With GGA-PBEsol, we obtain for FeIn3 (P42/mnm, tetragonal) a calculated band gap of 0.17 eV. With GGA-PBEsol, we obtain for TaRu2Al6 (Fmmm, orthorhombic) a DOS near EF (about ±0.2 eV) of 0.839 states/eV per atom. With r²SCAN, we obtain for Na2SnBrI3 (I4mm) (at 6 GPa) (remark: doubtful: the k-mesh, or the interpolation on it, may be too coarse) a conduction-band effective mass of 0.08 mₑ. Calculations on SbMnSe5 (P21/m) with HSE (remark: doubtful: it includes the strain energy of another functional's geometry) yield a ΔEf of -0.20 eV atom⁻¹. Calculations on SnPb7Se4Te4 (Pm, monoclinic) with rev-vdW-DF2 yield a volume per atom of 31.6 A^3/atom. Calculations on VWS3Se (P3m1, trigonal) (pressurized to 4 GPa) with HISS yield a total magnetic moment per atom of 0.17 Bohr magnetons per atom. When MgO2 (Pa-3) is measured, the formation enthalpy is -148.9 kcal/mol (298 K). With HSE, we obtain for pyrite-type MgO2 a ΔEf of -1.79 eV atom⁻¹. Calculations on CuInSeS (P-4) with PET-MAD-S 1.6 (machine-learned potential) (remark: without LO-TO splitting) yield a highest optical phonon frequency at Γ of 306 cm-1. Calculations on C8H10FNO (P-1, triclinic) with rVV10 yield a conduction-band effective mass of 3.44 mₑ. Calculations on MoRu2 (C2/m) with WC yield a calculated band gap of 0.00 eV. With MACE-MPA-0 (machine-learned potential), we obtain for Sr2Pt3AuGa4 (P-4m2, tetragonal) a volume per atom of 20.8 A^3/atom. Calculations on SrSnO3 (Imma, orthorhombic) ([010] axis strained uniaxially by +3.6%) with r²SCAN yield a conduction-band effective mass of 0.33 mₑ.